Calculated properties

DFT (PBEsol) run on cubic yttrium oxide, Fe_i migration, path: the lowest for long-range travel, charge +3 (remark: the supercell may bias an open shell's anisotropy; not checked against measurements) finished: lowest slope of migration energy vs. tensile biaxial strain in the (001) plane among hop orientations = -16 meV/%, rate of change of the diffusion barrier with equibiaxial tensile strain in the (001) plane, highest value over orientations = 50 meV/%, minimum strain derivative of the migration barrier over orientations, uniaxial stress along [110] (tensile strain positive) = -51 meV/%, upper limit over orientations of the slope of hopping barrier versus tensile strain, uniaxial loading along [110] = 72 meV/%
DFT (r2SCAN) run on m-zirconia, Mn_i migration, path: the lowest for long-range travel along one line, charge +2 (remark: a change of spin could lower the barrier; a rival form or path lies close; the supercell may bias an open shell's anisotropy; not checked against measurements) finished: strain derivative of the migration barrier for biaxial strain in the (001) plane (tensile positive) = -47 meV/%, strain coefficient of the migration energy under uniaxial tension along [100] = 12 meV/%
hybrid DFT (HSE06) run on gallium nitride, Mo_i migration, path: the lowest for long-range travel within one plane, charge +3 (remark: a change of spin could lower the barrier; the supercell may bias an open shell's anisotropy; a doubtful electronic state; not checked against measurements) finished: strain derivative of the migration barrier for biaxial strain in the (001) plane (tensile positive) = -10 meV/%, minimum strain derivative of the migration barrier over orientations, uniaxial stress along [100] (tensile strain positive) = -12 meV/%, upper limit over orientations of the slope of hopping barrier versus tensile strain, uniaxial loading along [100] = 1 meV/%
DFT (r2SCAN) run on anatase TiO2 in I41/amd, La migration by the interstitial mechanism, path: the lowest for long-range travel within one plane, charge +3 (remark: a rival form or path lies close; not checked against measurements) finished: strain derivative of the migration barrier for biaxial strain in the (001) plane (tensile positive) = -12 meV/%, minimum strain derivative of the migration barrier over orientations, uniaxial stress along [100] (tensile strain positive) = -55 meV/%, upper limit over orientations of the slope of hopping barrier versus tensile strain, uniaxial loading along [100] = 45 meV/%